Formula  Space group  Functional  Cohesive energy E_coh from diffusion quantum Monte Carlo [eV per atom]
cubic rubidium magnesium bromide (Rb6MgBr8)  No. 225  diffusion Monte Carlo on cohesion (with LDA's fixed nodes)  3.16
fluor-topaz (Al2SiO4F2)  -  diffusion Monte Carlo on cohesion (with LDA's fixed nodes)  6.20